KCsTe (space group R-3m) was studied in r2SCAN+D4, where its static relative permittivity equals 6.